Task: estimate the DFT (PBE) result for KLaSn2O6 (P4/mmm, #123) (remark: doubtful).
Answer: c 8.260 Å

Q: What does PBE+D3(BJ) give for CuSnO2 (P4mm, #99)?
A: The bulk modulus K is 35 GPa.

Task: estimate the DFT (PBEsol) result for Sc2YAlO6 (Cm, #8).
Answer: ρ 4.194 g/cm3, average nearest-neighbor distance ⟨dNN⟩ 1.979 Å, a-axis length 11.51 Å, b lattice parameter 3.163 Å, c 6.831 Å and angle between the a and c axes of the conventional cell 105.9 °

Task: estimate the DFT (LDA) result for FeGeSiO6 (P2, #3) (remark: doubtful).
Answer: directional harmonic mean hole mass ⟨1/mh*⟩⁻¹ 1.935 m_0

Task: estimate the hybrid DFT (HSE06) result for a free-standing 2D crystal of GeSb2SeTe3 (remark: doubtful).
Answer: conduction band minimum below the vacuum level 4.66 eV

Q: What does RPBE give for Sc5In2N7 (I4/mmm, #139) (under biaxial strain of -2.25% in the (001) plane)?
A: The calculated Eg is 0.18 eV.

Task: estimate the DFT (PBEsol) result for Ir2NiRhAl8 (C222, #21).
Answer: heat of formation -0.58 eV atom⁻¹

Q: What does DFT (r2SCAN) give for WMoO6 (P4mm, #99)?
A: The lowest Γ-point phonon frequency excluding acoustic modes (imaginary reported as negative) is -243.0 cm^-1.

Q: What does PBE+D3(BJ) give for TaMoSe4 (Cm, #8) (under biaxial strain of +1% in the (100) plane)?
A: The d_max from Se to its first coordination shell is 2.585 Å and the lattice strain perpendicular to the (100) planes is -0.429 %.

Task: estimate the DFT (PBEsol) result for Pb2HfZrO6 (I4/m, #87) (remark: doubtful: it includes the strain energy of another functional's geometry).
Answer: heat of formation -2.54 eV atom⁻¹

Q: What does DFT (PBE) give for wurtzite GaAs (P63mc, #186)?
A: The Hill-averaged shear modulus GH is 39.96 GPa, the Hill-averaged Young's modulus is 98.37 GPa, the elastic stiffness coefficient c11 is 120.2 GPa, the elastic stiffness coefficient c12 is 37.97 GPa and the elastic stiffness coefficient c13 is 23.23 GPa.
As measured, GaAs (F-43m) has a Young's modulus of 117 GPa. As measured, GaAs (phase not stated) has a shear modulus of 46.6 GPa (isotropic average).

Task: estimate the MACE-MPA-0 (machine-learned potential) result for Al5P3As2 (R3m, #160).
Answer: bulk modulus K 91 GPa

Q: What does DFT (PBE) give for GeHf3O8 (Pmmm, #47)?
A: The a-axis length is 3.158 Å, the b lattice parameter is 6.731 Å, the c is 6.804 Å, the ρ is 8.451 g/cm3 and the average nearest-neighbor distance ⟨dNN⟩ is 2.031 Å.

Q: What does SevenNet-0 (machine-learned potential) give for Zn2SSe (P3m1, #156)?
A: The heat of formation is -0.75 eV atom⁻¹.

Q: What does PET-OMat-S (machine-learned potential) give for TiZr3N4 (Cmmm, #65)?
A: The cell volume per atom is 11.6 A^3/atom.

Task: estimate the HSE06@PBE result for a sheet of SnTe.
Answer: calculated minimum direct energy gap 0.763 eV